When Sc2GaN3 (space group P-3m1) is calculated with GW (G0W0 from PBE), the calculated band-gap energy is 1.78 eV.